Simulation summary

According to MACE-MPA-0 (machine-learned potential), Pd4Au3Ag in C2/m, monoclinic (under biaxial strain of +3% in the (100) plane, other dimensions fixed) has an E_strain of 24.93 meV per atom and a mean biaxial stress (tension positive) of 7.332 GPa.